Simulation summary

Calculations on Ba1 Mn2 Sb2 (I4/mmm) (+2% [100] uniaxial strain) with HSE06 (remark: not the ground state) yield a magnetization M of 2.0 μB/atom.
Calculations on Er1 Pd1 Sb1 (F-43m) with HSE06 yield a magnetization M of 1.0 μB/atom.
With LDA (VWN), we obtain for MgRhNi2C (P4/mmm) (on the lattice of MgCoNi2C) a magnetization M of 0.0 μB/atom.
With HSE06, we obtain for Au1 V1 (P4/nmm) (lattice fixed to that of TiAu) a magnetization M of 0.9 μB/atom.